When IrCo2Si3 (P4/mmm) is calculated with DFT-PBEsol, the volume is 11.3 Å³ per atom.